DFT results

| crystal | space group | case | theory | remark | result |
|---|---|---|---|---|---|
| Cl_O defect in amorphous InGaZnO4 | - | O site coordinated by one Zn (1.97 Å), one Ga (2.01 Å) and two In (2.11, 2.54 Å) in the pristine host, Fermi level at CBM, relative to ½Cl2 and ½O2 | HSE06 | a learned potential made the glass; not checked against measurements; one site in one model | formation energy (charge +1) 1.59 eV |
| gas-phase reaction W((CH3)3CN)2(N(CH3)2)2 → W((CH3)3CN)(N(CH3)2)2 + (CH3)3CN | - | - | a collision-limit estimate on r2SCAN-D4//PBE0-D3(BJ) with Lindemann falloff | not checked against measurements; a species has a lower, rearranged form; the products need a change of spin | log10 of an upper bound on the rate constant in s⁻¹ (300 °C, in 100 Pa of N2) -26.7 |
| amorphous In-Ga-Zn-O (In:Ga:Zn = 2:1:3) | - | O atom (bonded to 1 In and 2 Zn; 3.72 Å from the defect) at interstitial H (charge -1; as a hydroxyl; nearest metals Zn at 2.4 Å, Zn at 2.6 Å, In at 2.7 Å, In at 2.7 Å and Zn at 2.8 Å) | HSE06 on r2SCAN geometries | such values missed their lab check; a learned potential made the glass; it may ionize in a larger cell; metals trap two of the electrons, and in HSE06 such forms are almost never as stable as charge +1; includes a lasting rearrangement of the glass | quadrupole coupling C_Q of ¹⁷O 4.47 MHz |
| aqueous Ti(OH)2F-OTi(OH)3 + OH⁻ reaction (Ti–O cleavage, TiO2 cluster model) | - | hydrolysis in 1 M etchant with 3 extra explicit solvent waters | PBE0-D3(BJ)/SMD//B3LYP-D4 | this method missed its lab check; includes the metal's uptake of water; the metal may hold too few waters; forms with a further bridge, which can be much lower, were left out | Gibbs energy of the reactant complex relative to the separated reactants (25 °C) -57.3 kJ/mol; Gibbs energy of the transition state relative to the separated reactants (Ti-O breaks, 25 °C) -9.4 kJ/mol; Gibbs energy of the product complex relative to the separated reactants (25 °C) -26.7 kJ/mol |
| hydroxylated monoclinic HfO2(-111) with terminal and bridging OH densities of 2.3 and 2.3 nm⁻² respectively | - | band of the O-H stretch of hydrogen-bonded OH bonded to two Hf (the lower in wavenumber of 2 such; one mode per cell) at the reacting site after the step O-H* + WF6 → O-WF5* + HF, cell area 1.3 nm² | rev-vdW-DF2 | not checked against measurements; the product may have lower forms | infrared intensity (per cell, field normal to the surface) 24 km/mol |
| SiBr(CH3)3* on W(110) | - | - | r2SCAN+rVV10//rev-vdW-DF2 | the same calculation in rev-vdW-DF2 missed its lab check | adsorption energy (negative if bound) -0.89 eV; formation energy (against CH4(g), SiH4(g), HBr(g) and H2(g)) -1.21 eV |
| gas-phase reaction TiCl4 + H2 → TiHCl3 + HCl | - | - | r2SCAN-D4//PBE0-D3(BJ) | not checked against measurements | reaction enthalpy at 298 K 180.0 kJ/mol |
| GaN | - | (V_Ga–As_N) defect complex, q = -2, S = 1/2, approximate Cs symmetry | HSE06 | - | net spin on all the As atoms 0.35 electrons; net spin on all the Ga atoms 0.16 electrons; net spin on all the N atoms 0.49 electrons |
| Ca-substituted m-phase Hf0.5Zr0.5O2 (P21/c) with a Ca cation fraction of 3.12% and a compensating O-vacancy fraction of 1.56% | - | in-plane lattice fixed to the polar phase's (001) plane at 0% biaxial strain, most stable orientation of this phase, one Zr16Hf15CaO63 special quasirandom structure | r2SCAN+rVV10 | not checked against measurements | mean static permittivity (at fixed strain) 18.3; static permittivity normal to the film (at fixed strain, with its long axis along the film's normal and its twofold axis in the film's plane) 15.5; mean optical permittivity 4.70; lowest principal static permittivity (at fixed strain) 15.1; middle principal static permittivity (at fixed strain) 19.7; highest principal static permittivity (at fixed strain) 20.2 |
| Heusler YAg2In | - | r2SCAN-optimized geometry | LAK + Boltzmann transport with a constant mean free path | the same calculation in r2SCAN missed its lab check; the mean Hall coefficient's sign depends on the scattering that is assumed | ordinary weak-field Hall coefficient at 295 K (negative if electron-like) 0.063 ×10⁻¹⁰ m³/C |
| the gas-phase dissociative ionization e⁻ + InH3(C2H4) → InH2(C2H4) + H⁺ + 2 e⁻ | - | - | PBE0-D3(BJ)//ωB97X-D3(BJ) | not checked against measurements | thermochemical threshold energy at 0 K 16.41 eV |
| the gas-phase reaction SiH2I2 → SiHI + HI | - | - | PBE0-D3(BJ)//ωB97M-V | not checked against measurements; the saddle lies below the separated products | activation enthalpy at 298 K (one step) 224.8 kJ/mol |
| orthorhombic Si2N2O | Cmc21, No. 36 | (V_N–F_O) defect complex, charge -1, spin 1/2, about C1 symmetry, nucleus: N with 3 Si at 1.69 to 1.82 Å, 1.82 Å from the atom with the most spin | HSE06 | - | isotropic ¹⁴N hyperfine coupling a 28.0 MHz; axial ¹⁴N hyperfine coupling b (A∥ = a + 2b) 2.09 MHz; quadrupole coupling eQVzz/h of ¹⁴N -2.03 MHz; field-gradient asymmetry η 0.26; net spin on the atom (in its Voronoi cell) 0.052 electrons; net s spin on the atom (in its PAW sphere) 0.009 electrons |
| gaseous Ru(chd)(CO)2 | - | name: dicarbonyl(1,3-cyclohexadiene)ruthenium | binary-encounter-Bethe (BEB) theory on Hartree-Fock orbitals with an ωB97M-V threshold | not checked against measurements; Hartree-Fock's electronic state may differ from DFT's | peak total electron-impact ionization cross section 24.0 Å²; electron energy at the peak of the ionization cross section 80 eV |
| gas-phase electron-impact dissociative ionization BCl3(PH3) + e⁻ → Cl⁺ + BCl2(PH3) + 2e⁻ | - | - | B2GP-PLYP-D3(BJ)//ωB97X-D3(BJ) | not checked against measurements | thermochemical threshold energy at 0 K 17.30 eV |
| fluorinated silicate glass (SiOF) containing 7 at.% F (Si36F8O68 cell) | - | reaction Si-F + H2 → Si-H + HF of one molecule with one Si-F bond, cleavage of one 1.58 Å bond chosen for a low-lying product, between an attacked Si bonded to 1 F and 3 O and a leaving F bonded to 1 Si | PBE0-D3(BJ) on r2SCAN+rVV10 geometries | barely checked against measurements; the glass is a bond-switching model; probably about 0.2 eV too low, to judge by coupled cluster on molecules | transition-state energy (relative to the free gas and the empty glass) 2.80 eV; activation barrier (from the molecule's lowest state beside the bond) 2.75 eV |
| wurtzite AlN with 8.33% Be and 8.33% Zr on the cation sublattice | - | no applied stress, one SQS realization with cell contents Al40Be4Zr4N48 | r2SCAN+rVV10 | this method missed its lab check | electromechanical coupling kt² 9.0 % |
| pristine p(2×2)-reconstructed Si(100) with buckled dimers | - | C atom (bonded to 3 H and C; one of 2 alike) of intact adsorbed SiH3(NEt2), 0.85 nm⁻² coverage | r2SCAN+rVV10 | at best metastable, as a reacted form is lower | bond length C-H 1.09 Å; bond length C-C 1.51 Å; height above the adsorbate-free surface's top heavy atom 2.7 Å |
| amorphous indium gallium zinc oxide (In:Ga:Zn = 2:3:1 in atomic ratio) with interstitial hydrogen | - | charge +1, H bonded to an O whose In neighbours lie at 2.20, 2.24, 2.26 Å, next O at 1.9 Å from the H | r2SCAN | a learned potential made the glass; this method's wavenumbers just missed their lab check | harmonic O-H stretch wavenumber 3447 cm-1; O-H bond length 0.980 Å; Bader charge of H 0.60 e |
| amorphous In-Ga-Zn-O (In:Ga:Zn = 1:4:1) | - | O atom (bonded to 2 Ga and 1 Zn; 3.46 Å from the defect) at an O vacancy (charge 0; the missing O was bonded to 3 Ga; nearest metals Ga at 1.6 Å, Ga at 1.7 Å, Ga at 2.4 Å, Ga at 2.8 Å and Ga at 3.2 Å) | HSE06 on r2SCAN geometries | such values missed their lab check; a learned potential made the glass | quadrupole coupling C_Q of ¹⁷O 5.93 MHz |
| cubic RuAl | Pm-3m, No. 221 | free-standing (100) nanofilm (thickness 1.04 nm), 7-atomic-layer slab, Al termination on both surfaces, ordered F overlayer adsorbed on the upper one at a coverage of 5.6 atoms/nm², 300 K, current ∥ [010] | PBEsol on rescaled r2SCAN geometries | not checked against measurements | ballistic conductance per width (Fermi level shifted by -0.2 eV) 14.3 G₀/nm; ballistic conductance per width (Fermi level shifted by -0.1 eV) 13.2 G₀/nm; ballistic conductance per width (Fermi level shifted by +0.1 eV) 9.91 G₀/nm; ballistic conductance per width (Fermi level shifted by +0.2 eV) 8.75 G₀/nm |
| gas-phase reaction SiMe3I → SiMe2I + Me | - | - | PBE0-D3(BJ) | - | bond dissociation enthalpy at 298 K 366.6 kJ/mol; reaction entropy at 298 K and 1 bar 174 J/(mol K) |
| bare Mo(110) | - | reaction MoOCl4 → MoCl4* + O* at a full inhibitor layer of butanethiol (bound by BuSH → C4H9S* + ½ H2; 5.9 per nm²), 1.54 nm² cell | optB88-vdW//r2SCAN+rVV10 | not checked against measurements; the inhibitors move aside, over an unknown barrier; the top may be a constrained point on the way into the layer | transition-state energy (relative to the separated reactants) -0.36 eV; shift of the transition-state energy by the inhibitor (inhibited less uninhibited surface, each at its best site) 5.23 eV |
| the second intermediate in the aqueous cleavage of the Sn-O bond of Sn(OH)3-OZn(OH)(H2O)2 (a cluster model of an oxide of In, Ga, Zn or Sn, such as IGZO or ITO) by H3PO4 | - | 3 further explicit waters, etchant at 1 mol/L, a path on which the metal first binds the new group; at this point: with the bond whole and a new group other than water on the metal | B3LYP-D4/C-PCM | - | Sn-O distance (bond to the leaving group) 2.375 Å |